Relaxed structures from a DFT study of SiH4 adsorbed on Si-terminated PtSi(011) (axes b < a < c) precovered with 10.1 F per nm²

They can include metastable forms and reference structures, such as a clean host or a free molecule. Learned potentials proposed many of the starting structures, and made any amorphous part.

A slab (F16H4Pt48Si49), relaxed in rev-vdW-DF2 with the first 48 atoms held:
117
Lattice="13.2958 0 0 -5.9615 11.8844 0 0 0 27.5" pbc="T T F"
Si 6.135 1.099 6
Si 12.101 1.52 6
Si 1.321 4.07 6
Si 7.286 4.491 6
Si -3.494 7.041 6
Si 2.472 7.462 6
Si 4.988 10.012 6
Si -2.342 10.433 6
Pt 3.877 0.831 6.859
Pt 8.06 2.352 6.859
Pt -0.938 3.802 6.859
Pt 3.245 5.323 6.859
Pt 7.544 6.773 6.859
Pt -1.569 8.294 6.859
Pt 2.729 9.744 6.859
Pt 6.912 11.265 6.859
Pt 10.164 0.376 7.21
Pt 1.167 1.826 7.21
Pt 5.35 3.347 7.21
Pt 9.648 4.797 7.21
Pt 0.535 6.318 7.21
Pt 4.834 7.768 7.21
Pt -4.279 9.289 7.21
Pt 0.019 10.739 7.21
Si 7.906 0.108 8.069
Si 10.422 2.658 8.069
Si 3.091 3.079 8.069
Si 5.607 5.629 8.069
Si -1.723 6.051 8.069
Si 0.793 8.601 8.069
Si 6.758 9.022 8.069
Si -4.021 11.572 8.069
Si 4.608 0.151 9.099
Si 7.124 2.701 9.099
Si -0.206 3.122 9.099
Si 2.31 5.672 9.099
Si 8.275 6.093 9.099
Si -2.505 8.643 9.099
Si 3.461 9.065 9.099
Si 5.977 11.615 9.099
Pt 0.567 0.984 9.958
Pt 4.866 2.433 9.958
Pt 9.049 3.955 9.958
Pt 0.051 5.405 9.958
Pt 4.234 6.926 9.958
Pt 8.533 8.376 9.958
Pt -0.58 9.897 9.958
Pt 3.719 11.347 9.958
Pt 6.932 0.497 10.193
Pt 6.342 4.908 10.216
Pt 11.123 1.918 10.257
Pt 2.151 3.436 10.319
Pt -2.692 6.42 10.271
Pt 1.54 7.884 10.26
Pt 5.811 9.38 10.259
Pt -3.264 10.887 10.333
Si 8.865 1.634 11.126
Si -1.982 4.261 11.075
Si 6.553 7.216 11.078
Si -0.691 7.578 11.073
Si 1.731 10.247 11.095
Si 7.792 10.554 11.055
Si 3.044 1.327 11.178
Si 4.146 4.557 11.157
Si -0.56 1.25 12.215
Si 8.006 4.251 12.182
Si -1.605 10.281 12.247
Si 0.652 4.632 12.271
Si 3.07 7.082 12.294
Si 9.14 7.648 12.31
Si 4.368 10.397 12.251
Pt 5.135 8.13 12.838
Pt 10.39 0.774 12.938
Pt 5.723 3.884 12.946
Pt 0.39 11.39 12.89
Pt 1.517 2.353 12.979
Pt -1.209 3.388 13.041
Pt 10.086 5.443 13.07
Pt 7.314 6.351 13.1
Pt 0.704 6.887 13.118
Pt -1.809 8.044 13.074
Pt 2.433 9.254 13.084
Pt -3.929 9.9 13.144
Pt 6.703 10.891 13.057
Pt 2.977 4.863 13.223
Pt 3.678 0.455 13.256
Pt 7.983 2.122 13.26
Si 5.638 1.67 13.91
Si 1.325 0.193 14.009
Si 5.013 5.981 14.047
Si 0.214 9.235 14.017
Si 9.275 3.769 14.527
Si -1.276 6.037 14.506
Si 2.385 3.377 15.001
Si 10.107 0.156 15.195
F -0.727 4.773 15.345
Si -4.463 9.137 15.313
F 10.4 3.058 15.436
F 3.972 10.46 15.428
F 5.848 1.521 15.499
F 8.825 7.549 15.509
F 1.113 0.341 15.594
F 8.259 4.363 15.617
F 4.991 6.087 15.646
F -0.057 9.426 15.58
F 7.345 9.57 15.726
F 3.486 2.526 15.78
F -1.641 6.976 15.77
F 8.837 0.793 15.929
F 11.405 0.544 16.033
F 1.417 3.798 16.183
F -3.462 9.714 16.399
H -1.276 3.262 17.765
H 0.351 1.475 18.066
Si -0.732 2.26 18.722
H 11.473 1.34 19.151
H -0.181 2.963 19.914

A slab (F16H4Pt48Si49), relaxed in rev-vdW-DF2 with the first 48 atoms held:
117
Lattice="13.2958 0 0 -5.9615 11.8844 0 0 0 27.5" pbc="T T F"
Si 6.135 1.099 6
Si 12.101 1.52 6
Si 1.321 4.07 6
Si 7.286 4.491 6
Si -3.494 7.041 6
Si 2.472 7.462 6
Si 4.988 10.012 6
Si -2.342 10.433 6
Pt 3.877 0.831 6.859
Pt 8.06 2.352 6.859
Pt -0.938 3.802 6.859
Pt 3.245 5.323 6.859
Pt 7.544 6.773 6.859
Pt -1.569 8.294 6.859
Pt 2.729 9.744 6.859
Pt 6.912 11.265 6.859
Pt 10.164 0.376 7.21
Pt 1.167 1.826 7.21
Pt 5.35 3.347 7.21
Pt 9.648 4.797 7.21
Pt 0.535 6.318 7.21
Pt 4.834 7.768 7.21
Pt -4.279 9.289 7.21
Pt 0.019 10.739 7.21
Si 7.906 0.108 8.069
Si 10.422 2.658 8.069
Si 3.091 3.079 8.069
Si 5.607 5.629 8.069
Si -1.723 6.051 8.069
Si 0.793 8.601 8.069
Si 6.758 9.022 8.069
Si -4.021 11.572 8.069
Si 4.608 0.151 9.099
Si 7.124 2.701 9.099
Si -0.206 3.122 9.099
Si 2.31 5.672 9.099
Si 8.275 6.093 9.099
Si -2.505 8.643 9.099
Si 3.461 9.065 9.099
Si 5.977 11.615 9.099
Pt 0.567 0.984 9.958
Pt 4.866 2.433 9.958
Pt 9.049 3.955 9.958
Pt 0.051 5.405 9.958
Pt 4.234 6.926 9.958
Pt 8.533 8.376 9.958
Pt -0.58 9.897 9.958
Pt 3.719 11.347 9.958
Pt 6.927 0.494 10.201
Pt 11.143 1.98 10.336
Pt 2.156 3.43 10.267
Pt 6.334 4.896 10.269
Pt -2.687 6.4 10.297
Pt 1.525 7.905 10.255
Pt 5.809 9.371 10.281
Pt -3.266 10.87 10.342
Si -0.715 7.588 11.043
Si 7.776 10.574 11.042
Si 3.008 1.304 11.136
Si 4.133 4.581 11.127
Si 6.531 7.213 11.115
Si 1.721 10.264 11.101
Si 8.864 1.658 11.15
Si -1.944 4.255 11.227
Si 3.123 7.188 12.14
Si 7.848 4.291 12.159
Si 0.729 4.59 12.205
Si -0.549 1.321 12.254
Si 9.209 7.598 12.274
Si -1.627 10.264 12.255
Si 4.374 10.506 12.256
Pt 1.555 2.39 12.947
Pt 5.583 3.654 12.93
Pt 9.89 5.289 12.948
Pt 5.14 8.195 12.922
Pt 0.339 11.339 12.923
Pt 10.437 0.887 13.005
Pt 0.807 6.894 13.002
Pt 6.718 10.91 13.049
Pt 7.342 6.5 13.141
Pt -1.749 8.008 13.079
Pt 2.476 9.298 13.081
Pt -3.883 9.884 13.136
Pt 3.021 4.991 13.187
Pt 3.682 0.566 13.327
Pt 8.004 2.209 13.326
Pt -1.129 3.589 13.385
Si 1.322 0.175 13.967
Si 0.247 9.158 14.021
Si 5.909 1.477 14.149
Si 3.607 2.909 14.226
Si -0.46 5.609 14.535
Si 4.388 6.582 14.493
Si 9.005 3.949 14.688
Si 9.929 0.076 15.152
H -0.929 2.834 15.159
Si -4.204 9.14 15.344
F 5.443 5.839 15.444
F 2.651 11.062 15.35
F 7.834 4.712 15.487
F -1.567 6.322 15.466
F 9.243 7.559 15.536
F 1.091 0.333 15.553
F 3.379 7.246 15.554
F -0.005 9.237 15.6
F 5.169 10.977 15.589
F 0.601 5.134 15.656
F 5.847 1.396 15.755
F 3.57 2.907 15.828
F 10.011 3.617 15.882
F 7.627 9.457 15.892
F 9.815 1.124 16.345
F -3.159 9.806 16.342
Si -0.496 2.664 16.677
H 0.981 2.733 16.692
H 12.279 1.327 17.047
H -1.144 3.771 17.417

A slab (F16H4Pt48Si49), relaxed in rev-vdW-DF2 with the first 48 atoms held:
117
Lattice="13.2958 0 0 -5.9615 11.8844 0 0 0 27.5" pbc="T T F"
Si 6.135 1.099 6
Si 12.101 1.52 6
Si 1.321 4.07 6
Si 7.286 4.491 6
Si -3.494 7.041 6
Si 2.472 7.462 6
Si 4.988 10.012 6
Si -2.342 10.433 6
Pt 3.877 0.831 6.859
Pt 8.06 2.352 6.859
Pt -0.938 3.802 6.859
Pt 3.245 5.323 6.859
Pt 7.544 6.773 6.859
Pt -1.569 8.294 6.859
Pt 2.729 9.744 6.859
Pt 6.912 11.265 6.859
Pt 10.164 0.376 7.21
Pt 1.167 1.826 7.21
Pt 5.35 3.347 7.21
Pt 9.648 4.797 7.21
Pt 0.535 6.318 7.21
Pt 4.834 7.768 7.21
Pt -4.279 9.289 7.21
Pt 0.019 10.739 7.21
Si 7.906 0.108 8.069
Si 10.422 2.658 8.069
Si 3.091 3.079 8.069
Si 5.607 5.629 8.069
Si -1.723 6.051 8.069
Si 0.793 8.601 8.069
Si 6.758 9.022 8.069
Si -4.021 11.572 8.069
Si 4.608 0.151 9.099
Si 7.124 2.701 9.099
Si -0.206 3.122 9.099
Si 2.31 5.672 9.099
Si 8.275 6.093 9.099
Si -2.505 8.643 9.099
Si 3.461 9.065 9.099
Si 5.977 11.615 9.099
Pt 0.567 0.984 9.958
Pt 4.866 2.433 9.958
Pt 9.049 3.955 9.958
Pt 0.051 5.405 9.958
Pt 4.234 6.926 9.958
Pt 8.533 8.376 9.958
Pt -0.58 9.897 9.958
Pt 3.719 11.347 9.958
Pt 6.91 0.478 10.195
Pt 2.146 3.435 10.244
Pt -2.688 6.386 10.218
Pt 11.174 1.973 10.344
Pt 6.347 4.897 10.28
Pt 1.518 7.908 10.255
Pt 5.803 9.38 10.262
Pt -3.259 10.887 10.356
Si 8.906 1.63 11.041
Si 7.775 10.564 11.036
Si 2.995 1.319 11.136
Si 4.12 4.595 11.103
Si 6.506 7.218 11.119
Si -0.728 7.599 11.071
Si 1.698 10.26 11.081
Si -1.903 4.261 11.215
Si 7.82 4.277 12.245
Si 3.097 7.191 12.166
Si -0.524 1.351 12.261
Si 0.713 4.694 12.275
Si 9.115 7.623 12.26
Si -1.633 10.159 12.317
Si 4.328 10.617 12.283
Pt 9.897 5.291 12.85
Pt 1.522 2.457 12.933
Pt 5.533 3.56 12.886
Pt 5.129 8.223 12.9
Pt -1.947 7.904 12.996
Pt 2.501 9.349 13.035
Pt 6.662 10.938 13.014
Pt 0.333 11.208 13.005
Pt 10.517 1.034 13.142
Pt 7.82 2.037 13.055
Pt 0.752 7.054 13.051
Pt -3.957 9.914 13.134
Pt 3.034 4.98 13.169
Pt 7.306 6.489 13.156
Pt 3.618 0.488 13.301
Pt -1.179 3.595 13.484
Si 1.264 0.215 13.957
Si 9.705 3.194 14.033
Si 5.783 1.378 14.114
Si 3.577 2.867 14.202
Si 4.511 6.512 14.424
Si -0.568 5.732 14.501
Si 0.525 9.218 14.498
F 5.695 5.759 15.247
Si 10.04 0.127 15.257
H -0.767 2.944 15.325
Si -4.404 9.167 15.319
F -0.873 9.152 15.316
F -1.751 6.311 15.43
F 0.982 0.419 15.53
F 9.063 7.592 15.538
F 4.627 10.518 15.451
F 8.486 0.072 15.611
F 9.358 3.347 15.593
F 0.525 5.367 15.636
F 3.585 7.059 15.61
F 5.814 1.356 15.72
F 7.371 9.457 15.731
F 3.558 2.869 15.804
F 1.515 9.298 15.769
F 10.695 0.96 16.446
F -3.492 9.871 16.411
Si -0.263 2.932 16.836
H 1.188 3.215 16.778
H -0.536 1.589 17.388
H -1.063 3.997 17.492

A slab (F16H4Pt48Si49), relaxed in rev-vdW-DF2 with the first 48 atoms held:
117
Lattice="13.2958 0 0 -5.9615 11.8844 0 0 0 27.5" pbc="T T F"
Si 6.135 1.099 6
Si 12.101 1.52 6
Si 1.321 4.07 6
Si 7.286 4.491 6
Si -3.494 7.041 6
Si 2.472 7.462 6
Si 4.988 10.012 6
Si -2.342 10.433 6
Pt 3.877 0.831 6.859
Pt 8.06 2.352 6.859
Pt -0.938 3.802 6.859
Pt 3.245 5.323 6.859
Pt 7.544 6.773 6.859
Pt -1.569 8.294 6.859
Pt 2.729 9.744 6.859
Pt 6.912 11.265 6.859
Pt 10.164 0.376 7.21
Pt 1.167 1.826 7.21
Pt 5.35 3.347 7.21
Pt 9.648 4.797 7.21
Pt 0.535 6.318 7.21
Pt 4.834 7.768 7.21
Pt -4.279 9.289 7.21
Pt 0.019 10.739 7.21
Si 7.906 0.108 8.069
Si 10.422 2.658 8.069
Si 3.091 3.079 8.069
Si 5.607 5.629 8.069
Si -1.723 6.051 8.069
Si 0.793 8.601 8.069
Si 6.758 9.022 8.069
Si -4.021 11.572 8.069
Si 4.608 0.151 9.099
Si 7.124 2.701 9.099
Si -0.206 3.122 9.099
Si 2.31 5.672 9.099
Si 8.275 6.093 9.099
Si -2.505 8.643 9.099
Si 3.461 9.065 9.099
Si 5.977 11.615 9.099
Pt 0.567 0.984 9.958
Pt 4.866 2.433 9.958
Pt 9.049 3.955 9.958
Pt 0.051 5.405 9.958
Pt 4.234 6.926 9.958
Pt 8.533 8.376 9.958
Pt -0.58 9.897 9.958
Pt 3.719 11.347 9.958
Pt 6.925 0.497 10.206
Pt 1.525 7.905 10.245
Pt 11.156 1.98 10.34
Pt 2.153 3.43 10.263
Pt 6.336 4.895 10.272
Pt -2.688 6.395 10.307
Pt 5.81 9.372 10.275
Pt -3.262 10.87 10.344
Si -0.719 7.593 11.036
Si 7.781 10.571 11.042
Si 3.001 1.306 11.137
Si 8.883 1.655 11.111
Si 4.13 4.584 11.117
Si 6.54 7.21 11.108
Si 1.711 10.266 11.101
Si -1.951 4.252 11.252
Si 3.123 7.199 12.147
Si 7.855 4.273 12.167
Si 0.739 4.606 12.199
Si 4.363 10.483 12.236
Si -0.579 1.335 12.27
Si 9.2 7.596 12.281
Si -1.635 10.256 12.271
Pt 1.532 2.397 12.941
Pt 5.559 3.65 12.931
Pt 5.151 8.194 12.898
Pt 0.329 11.345 12.944
Pt 10.399 0.846 12.99
Pt 9.907 5.264 12.988
Pt 0.809 6.918 12.979
Pt 6.694 10.92 13.04
Pt 7.346 6.474 13.135
Pt -1.77 7.991 13.072
Pt 2.453 9.317 13.079
Pt -3.907 9.89 13.144
Pt 7.895 2.123 13.215
Pt 3.03 4.993 13.176
Pt 3.637 0.544 13.334
Pt -1.096 3.624 13.416
Si 1.278 0.189 13.985
Si 0.224 9.163 14.015
Si 5.83 1.46 14.167
Si 3.578 2.898 14.218
Si -0.435 5.657 14.54
Si 4.458 6.547 14.462
Si 9.059 3.735 14.585
Si 9.966 0.057 15.167
H -0.789 2.929 15.269
Si -4.301 9.144 15.336
F 3.684 10.367 15.322
F 5.573 5.813 15.363
F 7.988 4.458 15.541
F -1.546 6.347 15.484
F 9.151 7.565 15.544
F 1.036 0.385 15.564
F 0.684 5.249 15.632
F 3.473 7.165 15.568
F -0.028 9.226 15.597
F 10.043 3.079 15.677
F 5.786 1.405 15.771
F 3.522 2.921 15.819
F 7.502 9.458 15.82
F 11.298 0.212 16.035
F 8.776 0.725 15.994
F -3.306 9.818 16.378
Si -0.473 2.973 16.822
H 1.006 2.939 16.915
H -1.069 4.235 17.321
H 12.18 1.795 17.438

A slab (F16H4Pt48Si49), relaxed in rev-vdW-DF2 with the first 48 atoms held:
117
Lattice="13.2958 0 0 -5.9615 11.8844 0 0 0 27.5" pbc="T T F"
Si 6.135 1.099 6
Si 12.101 1.52 6
Si 1.321 4.07 6
Si 7.286 4.491 6
Si -3.494 7.041 6
Si 2.472 7.462 6
Si 4.988 10.012 6
Si -2.342 10.433 6
Pt 3.877 0.831 6.859
Pt 8.06 2.352 6.859
Pt -0.938 3.802 6.859
Pt 3.245 5.323 6.859
Pt 7.544 6.773 6.859
Pt -1.569 8.294 6.859
Pt 2.729 9.744 6.859
Pt 6.912 11.265 6.859
Pt 10.164 0.376 7.21
Pt 1.167 1.826 7.21
Pt 5.35 3.347 7.21
Pt 9.648 4.797 7.21
Pt 0.535 6.318 7.21
Pt 4.834 7.768 7.21
Pt -4.279 9.289 7.21
Pt 0.019 10.739 7.21
Si 7.906 0.108 8.069
Si 10.422 2.658 8.069
Si 3.091 3.079 8.069
Si 5.607 5.629 8.069
Si -1.723 6.051 8.069
Si 0.793 8.601 8.069
Si 6.758 9.022 8.069
Si -4.021 11.572 8.069
Si 4.608 0.151 9.099
Si 7.124 2.701 9.099
Si -0.206 3.122 9.099
Si 2.31 5.672 9.099
Si 8.275 6.093 9.099
Si -2.505 8.643 9.099
Si 3.461 9.065 9.099
Si 5.977 11.615 9.099
Pt 0.567 0.984 9.958
Pt 4.866 2.433 9.958
Pt 9.049 3.955 9.958
Pt 0.051 5.405 9.958
Pt 4.234 6.926 9.958
Pt 8.533 8.376 9.958
Pt -0.58 9.897 9.958
Pt 3.719 11.347 9.958
Pt 6.927 0.493 10.207
Pt 11.162 1.978 10.339
Pt 2.156 3.42 10.278
Pt 6.337 4.892 10.272
Pt -2.701 6.423 10.286
Pt 1.526 7.902 10.262
Pt 5.813 9.373 10.28
Pt -3.263 10.87 10.345
Si 7.783 10.568 11.049
Si 3.002 1.301 11.142
Si 8.883 1.652 11.105
Si -1.974 4.281 11.149
Si 4.133 4.582 11.122
Si 6.541 7.207 11.109
Si -0.71 7.586 11.053
Si 1.716 10.26 11.111
Si 7.842 4.284 12.189
Si 0.769 4.597 12.184
Si 3.122 7.189 12.16
Si 4.366 10.468 12.248
Si -0.547 1.303 12.255
Si 9.211 7.606 12.274
Si -1.634 10.248 12.27
Pt 5.57 3.627 12.936
Pt 9.921 5.276 12.928
Pt 5.157 8.186 12.902
Pt 0.331 11.326 12.944
Pt 10.418 0.838 12.976
Pt 1.528 2.386 12.991
Pt 0.813 6.877 13.033
Pt 7.363 6.489 13.14
Pt -1.752 7.992 13.086
Pt 2.456 9.302 13.095
Pt -3.9 9.887 13.145
Pt 6.706 10.914 13.056
Pt 7.937 2.125 13.221
Pt -1.116 3.591 13.247
Pt 3.051 4.983 13.194
Pt 3.645 0.546 13.333
Si 1.292 0.175 14.021
Si 0.234 9.143 14.044
Si 5.848 1.452 14.148
Si 3.583 2.89 14.244
Si 9.208 3.709 14.539
Si 4.506 6.523 14.466
Si -0.403 5.516 14.55
Si 10.063 0.14 15.198
F 5.656 5.789 15.331
Si -4.266 9.122 15.339
F 3.829 10.449 15.38
F 10.36 3.075 15.479
F -1.542 6.189 15.468
F 9.203 7.541 15.522
F 1.11 0.31 15.607
F 8.198 4.331 15.616
F 0.659 5.021 15.649
F 3.544 7.121 15.601
F -0.028 9.232 15.621
F 5.83 1.39 15.751
F 3.563 2.899 15.842
F 7.538 9.415 15.834
F 8.841 0.815 15.977
F 11.374 0.399 16.065
H -0.343 2.602 16.071
F -3.262 9.788 16.374
Si -0.078 2.74 17.539
H 1.374 2.997 17.738
H -0.879 3.887 18.051
H -0.481 1.486 18.229

A slab (F16Pt48Si48), relaxed in rev-vdW-DF2 with the first 48 atoms held:
112
Lattice="13.2958 0 0 -5.9615 11.8844 0 0 0 27.5" pbc="T T F"
Si 6.135 1.099 6
Si 12.101 1.52 6
Si 1.321 4.07 6
Si 7.286 4.491 6
Si -3.494 7.041 6
Si 2.472 7.462 6
Si 4.988 10.012 6
Si -2.342 10.433 6
Pt 3.877 0.831 6.859
Pt 8.06 2.352 6.859
Pt -0.938 3.802 6.859
Pt 3.245 5.323 6.859
Pt 7.544 6.773 6.859
Pt -1.569 8.294 6.859
Pt 2.729 9.744 6.859
Pt 6.912 11.265 6.859
Pt 10.164 0.376 7.21
Pt 1.167 1.826 7.21
Pt 5.35 3.347 7.21
Pt 9.648 4.797 7.21
Pt 0.535 6.318 7.21
Pt 4.834 7.768 7.21
Pt -4.279 9.289 7.21
Pt 0.019 10.739 7.21
Si 7.906 0.108 8.069
Si 10.422 2.658 8.069
Si 3.091 3.079 8.069
Si 5.607 5.629 8.069
Si -1.723 6.051 8.069
Si 0.793 8.601 8.069
Si 6.758 9.022 8.069
Si -4.021 11.572 8.069
Si 4.608 0.151 9.099
Si 7.124 2.701 9.099
Si -0.206 3.122 9.099
Si 2.31 5.672 9.099
Si 8.275 6.093 9.099
Si -2.505 8.643 9.099
Si 3.461 9.065 9.099
Si 5.977 11.615 9.099
Pt 0.567 0.984 9.958
Pt 4.866 2.433 9.958
Pt 9.049 3.955 9.958
Pt 0.051 5.405 9.958
Pt 4.234 6.926 9.958
Pt 8.533 8.376 9.958
Pt -0.58 9.897 9.958
Pt 3.719 11.347 9.958
Pt 6.932 0.497 10.193
Pt 6.341 4.908 10.216
Pt 11.123 1.918 10.257
Pt 2.151 3.436 10.317
Pt -2.692 6.42 10.271
Pt 1.541 7.884 10.261
Pt 5.81 9.38 10.259
Pt -3.264 10.887 10.333
Si 8.865 1.634 11.127
Si -1.982 4.261 11.074
Si 6.553 7.216 11.077
Si -0.691 7.578 11.072
Si 1.731 10.247 11.095
Si 7.792 10.554 11.055
Si 3.045 1.326 11.177
Si 4.145 4.558 11.159
Si -0.56 1.249 12.214
Si 8.006 4.251 12.181
Si -1.605 10.282 12.246
Si 0.651 4.63 12.271
Si 3.069 7.081 12.294
Si 9.139 7.648 12.309
Si 4.367 10.398 12.252
Pt 5.135 8.13 12.837
Pt 10.391 0.776 12.938
Pt 5.722 3.884 12.946
Pt 0.39 11.39 12.89
Pt 1.517 2.35 12.974
Pt -1.211 3.386 13.041
Pt 10.086 5.444 13.07
Pt 7.314 6.351 13.098
Pt 0.703 6.886 13.118
Pt -1.81 8.045 13.073
Pt 2.433 9.253 13.084
Pt -3.928 9.9 13.144
Pt 6.703 10.89 13.057
Pt 2.973 4.863 13.225
Pt 3.679 0.455 13.256
Pt 7.985 2.123 13.261
Si 5.639 1.67 13.909
Si 1.325 0.193 14.009
Si 5.012 5.98 14.047
Si 0.215 9.235 14.016
Si 9.273 3.774 14.531
Si -1.276 6.037 14.505
Si 2.38 3.37 14.998
Si 10.111 0.159 15.197
F -0.731 4.774 15.348
Si -4.462 9.135 15.311
F 3.988 10.462 15.426
F 5.851 1.519 15.498
F 10.392 3.071 15.452
F 8.826 7.548 15.508
F 1.111 0.347 15.594
F 8.249 4.372 15.611
F 4.992 6.088 15.646
F -0.057 9.426 15.58
F 7.346 9.568 15.726
F 3.498 2.539 15.775
F -1.641 6.979 15.767
F 8.829 0.784 15.92
F 11.399 0.561 16.042
F 1.388 3.741 16.176
F -3.461 9.712 16.398
